gaseous GeH2Et, name: ethyldihydridogermanium by G0W0@ωB97X-D3(BJ)//ωB97X-D3(BJ) (remark: not checked against measurements) → IE of occupied level 13, numbered from the top with degenerate levels merged 24.4 eV
gaseous Hf(NMe2)3(OiPr), name: tris(dimethylamido)(isopropoxo)hafnium by G0W0@ωB97X-D3(BJ)//ωB97X-D3(BJ) (remark: not checked against measurements) → IE of occupied level 13, numbered from the top with degenerate levels merged 19.0 eV, IE of occupied level 14, numbered from the top with degenerate levels merged 19.6 eV, IE of occupied level 15, numbered from the top with degenerate levels merged 22.5 eV, IE of occupied level 16, numbered from the top with degenerate levels merged 24.1 eV, IE of occupied level 17, numbered from the top with degenerate levels merged 26.8 eV, IE of occupied level 18, numbered from the top with degenerate levels merged 29.6 eV
gaseous Si(CF3)Cl2, name: dichloro(trifluoromethyl)silicon by G0W0@ωB97X-D3(BJ)//ωB97X-D3(BJ) (remark: not checked against measurements) → IE of occupied level 13, numbered from the top with degenerate levels merged 16.0 eV, IE of occupied level 14, numbered from the top with degenerate levels merged 17.0 eV, IE of occupied level 15, numbered from the top with degenerate levels merged 17.1 eV, IE of occupied level 16, numbered from the top with degenerate levels merged 17.5 eV, IE of occupied level 17, numbered from the top with degenerate levels merged 20.3 eV, IE of occupied level 18, numbered from the top with degenerate levels merged 20.3 eV
gaseous MoCp(NH2), name: amido(cyclopentadienyl)molybdenum by G0W0@ωB97X-D3(BJ)//ωB97X-D3(BJ) (remark: not checked against measurements) → IE of occupied level 13, numbered from the top with degenerate levels merged 15.7 eV, IE of occupied level 14, numbered from the top with degenerate levels merged 17.5 eV, IE of occupied level 15, numbered from the top with degenerate levels merged 18.0 eV, IE of occupied level 16, numbered from the top with degenerate levels merged 22.5 eV, IE of occupied level 17, numbered from the top with degenerate levels merged 25.2 eV, IE of occupied level 18, numbered from the top with degenerate levels merged 26.8 eV
gaseous Co(C2H4), name: (ethylene)cobalt by G0W0@ωB97X-D3(BJ)//ωB97X-D3(BJ) (remark: not checked against measurements; a ground state's spin is unsure; spin-contaminated) → IE of occupied level 13, numbered from the top with degenerate levels merged 14.8 eV, IE of occupied level 14, numbered from the top with degenerate levels merged 14.9 eV, IE of occupied level 15, numbered from the top with degenerate levels merged 16.1 eV, IE of occupied level 16, numbered from the top with degenerate levels merged 19.5 eV, IE of occupied level 17, numbered from the top with degenerate levels merged 19.8 eV, IE of occupied level 18, numbered from the top with degenerate levels merged 24.4 eV
gaseous GeCl2(SMe2), name: dichloro(dimethyl sulfide)germanium by G0W0@ωB97X-D3(BJ)//ωB97X-D3(BJ) → IE of occupied level 13, numbered from the top with degenerate levels merged 16.8 eV
gaseous IrCp, name: (cyclopentadienyl)iridium by G0W0@ωB97X-D3(BJ)//ωB97X-D3(BJ) (remark: not checked against measurements) → IE of occupied level 13, numbered from the top with degenerate levels merged 14.0 eV, IE of occupied level 14, numbered from the top with degenerate levels merged 14.2 eV, IE of occupied level 15, numbered from the top with degenerate levels merged 17.8 eV, IE of occupied level 16, numbered from the top with degenerate levels merged 18.2 eV, IE of occupied level 17, numbered from the top with degenerate levels merged 22.7 eV, IE of occupied level 18, numbered from the top with degenerate levels merged 27.1 eV
gaseous RhF4, name: rhodium tetrafluoride by G0W0@ωB97X-D3(BJ)//ωB97X-D3(BJ) (remark: not checked against measurements) → IE of occupied level 13, numbered from the top with degenerate levels merged 18.3 eV, IE of occupied level 14, numbered from the top with degenerate levels merged 18.8 eV, IE of occupied level 15, numbered from the top with degenerate levels merged 19.5 eV, IE of occupied level 16, numbered from the top with degenerate levels merged 19.6 eV, IE of occupied level 17, numbered from the top with degenerate levels merged 36.5 eV, IE of occupied level 18, numbered from the top with degenerate levels merged 37.2 eV
gaseous V(OH)(OEt)3, name: triethoxo(hydroxo)vanadium by G0W0@ωB97X-D3(BJ)//ωB97X-D3(BJ) (remark: not checked against measurements) → IE of occupied level 13, numbered from the top with degenerate levels merged 15.9 eV, IE of occupied level 14, numbered from the top with degenerate levels merged 16.0 eV, IE of occupied level 15, numbered from the top with degenerate levels merged 16.1 eV, IE of occupied level 16, numbered from the top with degenerate levels merged 16.2 eV, IE of occupied level 17, numbered from the top with degenerate levels merged 16.2 eV, IE of occupied level 18, numbered from the top with degenerate levels merged 20.2 eV
gaseous Mo(PF3)4, name: tetrakis(trifluorophosphine)molybdenum by G0W0@ωB97X-D3(BJ)//ωB97X-D3(BJ) (remark: not checked against measurements) → IE of occupied level 13, numbered from the top with degenerate levels merged 19.1 eV, IE of occupied level 14, numbered from the top with degenerate levels merged 19.1 eV, IE of occupied level 15, numbered from the top with degenerate levels merged 19.6 eV, IE of occupied level 16, numbered from the top with degenerate levels merged 22.2 eV, IE of occupied level 17, numbered from the top with degenerate levels merged 22.7 eV, IE of occupied level 18, numbered from the top with degenerate levels merged 38.2 eV
gaseous P(OH)2, name: dihydroxophosphorus by G0W0@ωB97X-D3(BJ)//ωB97X-D3(BJ) (remark: not checked against measurements) → IE of occupied level 13, numbered from the top with degenerate levels merged 21.1 eV, IE of occupied level 14, numbered from the top with degenerate levels merged 31.8 eV, IE of occupied level 15, numbered from the top with degenerate levels merged 32.8 eV
gaseous SbEt2, name: diethylantimony by G0W0@ωB97X-D3(BJ)//ωB97X-D3(BJ) (remark: not checked against measurements) → IE of occupied level 13, numbered from the top with degenerate levels merged 20.2 eV, IE of occupied level 14, numbered from the top with degenerate levels merged 20.4 eV, IE of occupied level 15, numbered from the top with degenerate levels merged 24.1 eV
gaseous Cr(C2H4)(CO)5, name: pentacarbonyl(ethylene)chromium by G0W0@ωB97X-D3(BJ)//ωB97X-D3(BJ) (remark: not checked against measurements) → IE of occupied level 13, numbered from the top with degenerate levels merged 16.9 eV, IE of occupied level 14, numbered from the top with degenerate levels merged 18.7 eV, IE of occupied level 15, numbered from the top with degenerate levels merged 19.4 eV, IE of occupied level 16, numbered from the top with degenerate levels merged 20.2 eV, IE of occupied level 17, numbered from the top with degenerate levels merged 24.9 eV, IE of occupied level 18, numbered from the top with degenerate levels merged 34.5 eV
gaseous SiH2(OSiH3), name: dihydrido(siloxo)silicon by G0W0@ωB97X-D3(BJ)//ωB97X-D3(BJ) (remark: not checked against measurements) → IE of occupied level 13, numbered from the top with degenerate levels merged 31.1 eV
gaseous SnCl2(NEtMe), name: dichloro(ethylmethylamido)tin by G0W0@ωB97X-D3(BJ)//ωB97X-D3(BJ) (remark: not checked against measurements) → IE of occupied level 13, numbered from the top with degenerate levels merged 14.2 eV, IE of occupied level 14, numbered from the top with degenerate levels merged 14.7 eV, IE of occupied level 15, numbered from the top with degenerate levels merged 15.0 eV, IE of occupied level 16, numbered from the top with degenerate levels merged 15.2 eV, IE of occupied level 17, numbered from the top with degenerate levels merged 15.3 eV, IE of occupied level 18, numbered from the top with degenerate levels merged 16.0 eV
gaseous WOCl4(PMe3), name: tetrachlorooxo(trimethylphosphine)tungsten by G0W0@ωB97X-D3(BJ)//ωB97X-D3(BJ) (remark: not checked against measurements) → IE of occupied level 13, numbered from the top with degenerate levels merged 13.3 eV, IE of occupied level 14, numbered from the top with degenerate levels merged 13.8 eV, IE of occupied level 15, numbered from the top with degenerate levels merged 14.2 eV, IE of occupied level 16, numbered from the top with degenerate levels merged 14.2 eV, IE of occupied level 17, numbered from the top with degenerate levels merged 14.6 eV, IE of occupied level 18, numbered from the top with degenerate levels merged 14.7 eV
gaseous SeBr3, name: selenium tribromide by G0W0@ωB97X-D3(BJ)//ωB97X-D3(BJ) (remark: not checked against measurements) → IE of occupied level 13, numbered from the top with degenerate levels merged 21.8 eV, IE of occupied level 14, numbered from the top with degenerate levels merged 24.1 eV, IE of occupied level 15, numbered from the top with degenerate levels merged 24.5 eV, IE of occupied level 16, numbered from the top with degenerate levels merged 26.4 eV
gaseous Sc(MeCp), name: (methylcyclopentadienyl)scandium by G0W0@ωB97X-D3(BJ)//ωB97X-D3(BJ) (remark: not checked against measurements) → IE of occupied level 13, numbered from the top with degenerate levels merged 18.0 eV, IE of occupied level 14, numbered from the top with degenerate levels merged 21.3 eV, IE of occupied level 15, numbered from the top with degenerate levels merged 22.3 eV, IE of occupied level 16, numbered from the top with degenerate levels merged 23.8 eV, IE of occupied level 17, numbered from the top with degenerate levels merged 26.8 eV, IE of occupied level 18, numbered from the top with degenerate levels merged 36.4 eV
gaseous APTES, name: (3-aminopropyl)triethoxysilane by G0W0@ωB97X-D3(BJ)//ωB97X-D3(BJ) → IE of occupied level 13, numbered from the top with degenerate levels merged 14.3 eV, IE of occupied level 14, numbered from the top with degenerate levels merged 14.4 eV, IE of occupied level 15, numbered from the top with degenerate levels merged 14.8 eV, IE of occupied level 16, numbered from the top with degenerate levels merged 15.3 eV, IE of occupied level 17, numbered from the top with degenerate levels merged 16.0 eV, IE of occupied level 18, numbered from the top with degenerate levels merged 16.5 eV
gaseous BCl3(SMe2), name: trichloro(dimethyl sulfide)boron by G0W0@ωB97X-D3(BJ)//ωB97X-D3(BJ) (remark: not checked against measurements) → IE of occupied level 13, numbered from the top with degenerate levels merged 21.3 eV, IE of occupied level 14, numbered from the top with degenerate levels merged 24.1 eV, IE of occupied level 15, numbered from the top with degenerate levels merged 24.4 eV, IE of occupied level 16, numbered from the top with degenerate levels merged 25.5 eV, IE of occupied level 17, numbered from the top with degenerate levels merged 26.9 eV
gaseous Fe(CO)3, name: tricarbonyliron by G0W0@ωB97X-D3(BJ)//ωB97X-D3(BJ) (remark: not checked against measurements) → IE of occupied level 13, numbered from the top with degenerate levels merged 19.1 eV, IE of occupied level 14, numbered from the top with degenerate levels merged 19.2 eV, IE of occupied level 15, numbered from the top with degenerate levels merged 34.8 eV
gaseous Fe(CO)3(PH3), name: tricarbonyl(phosphine)iron by G0W0@ωB97X-D3(BJ)//ωB97X-D3(BJ) (remark: not checked against measurements; a ground state's spin is unsure) → IE of occupied level 13, numbered from the top with degenerate levels merged 15.5 eV, IE of occupied level 14, numbered from the top with degenerate levels merged 15.8 eV, IE of occupied level 15, numbered from the top with degenerate levels merged 18.3 eV, IE of occupied level 16, numbered from the top with degenerate levels merged 18.7 eV, IE of occupied level 17, numbered from the top with degenerate levels merged 22.1 eV, IE of occupied level 18, numbered from the top with degenerate levels merged 34.2 eV
gaseous CoH(iPr-amd), name: (N,N'-diisopropylacetamidinato)hydridocobalt by G0W0@ωB97X-D3(BJ)//ωB97X-D3(BJ) (remark: not checked against measurements) → IE of occupied level 13, numbered from the top with degenerate levels merged 12.0 eV, IE of occupied level 14, numbered from the top with degenerate levels merged 12.1 eV, IE of occupied level 15, numbered from the top with degenerate levels merged 12.4 eV, IE of occupied level 16, numbered from the top with degenerate levels merged 12.5 eV, IE of occupied level 17, numbered from the top with degenerate levels merged 12.5 eV, IE of occupied level 18, numbered from the top with degenerate levels merged 12.7 eV
gaseous B(OiPr)2, name: diisopropoxoboron by G0W0@ωB97X-D3(BJ)//ωB97X-D3(BJ) (remark: not checked against measurements) → IE of occupied level 13, numbered from the top with degenerate levels merged 15.0 eV, IE of occupied level 14, numbered from the top with degenerate levels merged 15.4 eV, IE of occupied level 15, numbered from the top with degenerate levels merged 15.6 eV, IE of occupied level 16, numbered from the top with degenerate levels merged 15.9 eV, IE of occupied level 17, numbered from the top with degenerate levels merged 17.4 eV, IE of occupied level 18, numbered from the top with degenerate levels merged 18.0 eV
gaseous Rh(MeCp)(C4H6), name: (butadiene)(methylcyclopentadienyl)rhodium by G0W0@ωB97X-D3(BJ)//ωB97X-D3(BJ) (remark: not checked against measurements) → IE of occupied level 13, numbered from the top with degenerate levels merged 14.9 eV, IE of occupied level 14, numbered from the top with degenerate levels merged 16.5 eV, IE of occupied level 15, numbered from the top with degenerate levels merged 16.8 eV, IE of occupied level 16, numbered from the top with degenerate levels merged 17.5 eV, IE of occupied level 17, numbered from the top with degenerate levels merged 18.0 eV, IE of occupied level 18, numbered from the top with degenerate levels merged 20.3 eV
gaseous TiF2(NMe2), name: (dimethylamido)difluorotitanium by G0W0@ωB97X-D3(BJ)//ωB97X-D3(BJ) (remark: not checked against measurements) → IE of occupied level 13, numbered from the top with degenerate levels merged 23.4 eV, IE of occupied level 14, numbered from the top with degenerate levels merged 27.8 eV, IE of occupied level 15, numbered from the top with degenerate levels merged 35.0 eV
gaseous IrH(PF3)4, name: hydridotetrakis(trifluorophosphine)iridium by G0W0@ωB97X-D3(BJ)//ωB97X-D3(BJ) (remark: not checked against measurements) → IE of occupied level 13, numbered from the top with degenerate levels merged 19.6 eV, IE of occupied level 14, numbered from the top with degenerate levels merged 19.7 eV, IE of occupied level 15, numbered from the top with degenerate levels merged 20.1 eV, IE of occupied level 16, numbered from the top with degenerate levels merged 22.8 eV, IE of occupied level 17, numbered from the top with degenerate levels merged 23.1 eV, IE of occupied level 18, numbered from the top with degenerate levels merged 38.6 eV
gaseous TiCp(OMe)2, name: (cyclopentadienyl)dimethoxotitanium by G0W0@ωB97X-D3(BJ)//ωB97X-D3(BJ) (remark: not checked against measurements) → IE of occupied level 13, numbered from the top with degenerate levels merged 15.0 eV, IE of occupied level 14, numbered from the top with degenerate levels merged 15.2 eV, IE of occupied level 15, numbered from the top with degenerate levels merged 17.7 eV, IE of occupied level 16, numbered from the top with degenerate levels merged 18.1 eV, IE of occupied level 17, numbered from the top with degenerate levels merged 21.5 eV, IE of occupied level 18, numbered from the top with degenerate levels merged 22.6 eV
gaseous FeBr(CO)2, name: bromodicarbonyliron by G0W0@ωB97X-D3(BJ)//ωB97X-D3(BJ) (remark: not checked against measurements; a ground state's spin is unsure) → IE of occupied level 13, numbered from the top with degenerate levels merged 15.7 eV, IE of occupied level 14, numbered from the top with degenerate levels merged 16.0 eV, IE of occupied level 15, numbered from the top with degenerate levels merged 16.6 eV, IE of occupied level 16, numbered from the top with degenerate levels merged 17.0 eV, IE of occupied level 17, numbered from the top with degenerate levels merged 17.1 eV, IE of occupied level 18, numbered from the top with degenerate levels merged 20.0 eV
gaseous Ru(O2CH)2, name: bis(formato)ruthenium by G0W0@ωB97X-D3(BJ)//ωB97X-D3(BJ) (remark: not checked against measurements) → IE of occupied level 13, numbered from the top with degenerate levels merged 16.5 eV, IE of occupied level 14, numbered from the top with degenerate levels merged 16.9 eV, IE of occupied level 15, numbered from the top with degenerate levels merged 17.4 eV, IE of occupied level 16, numbered from the top with degenerate levels merged 20.6 eV, IE of occupied level 17, numbered from the top with degenerate levels merged 20.8 eV, IE of occupied level 18, numbered from the top with degenerate levels merged 30.9 eV
gaseous AlMePh, name: methyl(phenyl)aluminium by G0W0@ωB97X-D3(BJ)//ωB97X-D3(BJ) (remark: not checked against measurements) → IE of occupied level 13, numbered from the top with degenerate levels merged 15.4 eV, IE of occupied level 14, numbered from the top with degenerate levels merged 17.1 eV, IE of occupied level 15, numbered from the top with degenerate levels merged 19.3 eV, IE of occupied level 16, numbered from the top with degenerate levels merged 21.9 eV, IE of occupied level 17, numbered from the top with degenerate levels merged 23.3 eV, IE of occupied level 18, numbered from the top with degenerate levels merged 26.1 eV
gaseous Co(acac)(C4H6), name: (acetylacetonato)(butadiene)cobalt by G0W0@ωB97X-D3(BJ)//ωB97X-D3(BJ) (remark: not checked against measurements; spin-contaminated) → IE of occupied level 13, numbered from the top with degenerate levels merged 10.8 eV, IE of occupied level 14, numbered from the top with degenerate levels merged 11.1 eV, IE of occupied level 15, numbered from the top with degenerate levels merged 12.2 eV, IE of occupied level 16, numbered from the top with degenerate levels merged 12.3 eV, IE of occupied level 17, numbered from the top with degenerate levels merged 12.3 eV, IE of occupied level 18, numbered from the top with degenerate levels merged 12.9 eV